DFT results

| Compound | Method | Remark | Reaction barrier measured from the adsorbed reactant [eV] | Saddle-point energy with respect to the gaseous reactant [eV] |
|---|---|---|---|---|
| reaction MoH2(EtCp)2* → MoH2(cyclo[C(CH2CH2)CHCHCHCH])(EtCp)* + H* on Mo(110) | r²SCAN+rVV10//rev-vdW-DF2 | the same calculation in rev-vdW-DF2 missed its lab check; it probably has a faster way to split | 0.72 | -4.50 |